DFT results

Crystal & Symmetry & Case & Functional & Volume [Å³ per atom] \\
\hline
NbPd2 & Immm & at 4 GPa & DFT-r2SCAN & 15.3 \\